Simulation summary

* SnLa$_{4}$Se$_{3}$ [I4/mmm], -1.5% uniaxial deformation along [110]: r2SCAN mean transverse strain 0.481 %